First-principles data

Calculations on Si substituting for Ti at the (113) twin boundary in C54 TiSi2 (1.4 solute atoms per nm², with a the shortest axis and c the longest) with r2SCAN (remark: not checked against measurements) yield a segregation energy at the most favorable site relative to the corresponding bulk TiSi2 site, negative if segregating of -2.35 eV.